[r2SCAN+rVV10] PdTe4 (Pmna): net magnetic moment μ = 0.00 μ_B/atom
[r2SCAN] Cd2ZnAlSi2As5S (P1): net magnetic moment μ = 0.00 μ_B/atom
[r2SCAN+rVV10] Ge4Te5 (P-3m1): net magnetic moment μ = 0.00 μ_B/atom
[r2SCAN] ZnIn2SnN4 (Cmc21): net magnetic moment μ = 0.00 μ_B/atom
[r2SCAN] V2Mn5Co2Ga3 (Immm): net magnetic moment μ = 0.19 μ_B/atom
[PBEsol] Y2InZrN2 (P63/mmc): net magnetic moment μ = 0.00 μ_B/atom
[r2SCAN+rVV10] La5Sn3O (P63/mcm): net magnetic moment μ = 0.00 μ_B/atom
[r2SCAN] Ru4AlSi3 (Im-3m): net magnetic moment μ = 0.00 μ_B/atom
[r2SCAN] La4CON2 (R-3m): net magnetic moment μ = 0.00 μ_B/atom
[r2SCAN] BaLa4Ti4O15 (P-3): net magnetic moment μ = 0.00 μ_B/atom
[PBEsol] Rh3Sn2Sb (P-62m): net magnetic moment μ = 0.00 μ_B/atom
[r2SCAN] Be2NbN3 (Cc): net magnetic moment μ = 0.00 μ_B/atom
[PBEsol] Sc3C4 (I4/m): net magnetic moment μ = 0.00 μ_B/atom
[r2SCAN+rVV10] Sb4TeSe5 (R3m): net magnetic moment μ = 0.00 μ_B/atom
[r2SCAN] RhGa5 (I4/mcm): net magnetic moment μ = 0.00 μ_B/atom
[r2SCAN] MgPtO3 (R-3): net magnetic moment μ = 0.00 μ_B/atom
[r2SCAN+rVV10] AgScTeSe (P3m1): net magnetic moment μ = 0.00 μ_B/atom
[r2SCAN] KNiF5 (Pna21): net magnetic moment μ = 0.00 μ_B/atom
[r2SCAN] HfZrO3S (P21/c): net magnetic moment μ = 0.00 μ_B/atom
[r2SCAN] InNbO2F (P4mm): net magnetic moment μ = 0.00 μ_B/atom
[r2SCAN] Ba3CaRh4Ge4H4 (P4/mmm): net magnetic moment μ = 0.00 μ_B/atom
[r2SCAN] skutterudite Co2Ge3Te3 (R-3): net magnetic moment μ = 0.00 μ_B/atom
[r2SCAN+U] MgNiMnF6 (Pna21) (remark: the magnetic order is undecided): net magnetic moment μ = 0.33 μ_B/atom
[PBEsol] Sc3B3N (C2/m): net magnetic moment μ = 0.00 μ_B/atom
[r2SCAN+U] Zn2BeFeSi2O8 (R3) (remark: the magnetic order is undecided): net magnetic moment μ = 0.10 μ_B/atom
[r2SCAN] BaNb3O6 (P6322): net magnetic moment μ = 0.00 μ_B/atom
[r2SCAN] Rb2Si4O9 (C2/m): net magnetic moment μ = 0.00 μ_B/atom
[r2SCAN+rVV10] RbZnBrCl2 (Pnma): net magnetic moment μ = 0.00 μ_B/atom
[r2SCAN+U] CaCu2O4 (I41/a): net magnetic moment μ = 0.00 μ_B/atom
[r2SCAN+rVV10] PbSnSb2Te2 (P3m1): net magnetic moment μ = 0.00 μ_B/atom
[r2SCAN] Zn2Mn2GeO8 (C2/m): net magnetic moment μ = 0.00 μ_B/atom
[r2SCAN+rVV10] GeAsTe3 (P21/m): net magnetic moment μ = 0.00 μ_B/atom